First-principles data

Stillinger-Weber (force field) gives CdHgTe₃Zn (space group P3m1) (remark: without LO-TO splitting) an ω_max(Γ) of 264 cm^-1.